DFT results

In5AlN6 in P31m; PET-OMat-S (machine-learned potential); single-crystal elastic constant C44: 56.14 GPa; polycrystalline Poisson's ratio ν (Hill average): 0.292; hardness (Vickers, empirical estimate): 9.530 GPa; polycrystalline longitudinal sound velocity: 5.834 km s⁻¹; transverse elastic wave velocity in the polycrystal: 3.163 km s⁻¹; ΘD (elastic): 425.8 K